Al(CH3)2 on W(110) / rev-vdW-DF2 (remark: some starts fell apart, so it may be short-lived) / d_min(Al–W), adsorbate Al to surface W: 2.67 Å / d_min(C–W), adsorbate C to surface W: 2.52 Å / longest Al-C bond length in the adsorbate: 2.06 Å / C–H bond distance in the adsorbate: 1.10 Å
AlCl3 on the W-ended clean WC(0001) slab, coverage 1.14 per nm², intact / vdW-DF2 (remark: at best metastable, as a reacted form is lower in r2SCAN+rVV10) / d_min(Al_ads-W_surf): 2.86 Å